First-principles data

r²SCAN with HSE06 band edges run on Zr₅Si₃/AlN(0001) (remark: this method failed its lab check) finished: φBn = 2.05 eV, φBp = 3.56 eV
r²SCAN run on Si(001)/Pt₂Si(001) heterointerface with P atoms occupying Si sites, areal density 1.69 × 10¹⁴ cm⁻² (remark: the Fermi level reaches a band edge; an idealized interface; this method failed its lab check) finished: electron barrier height = -0.02 eV, ΦBp = 0.80 eV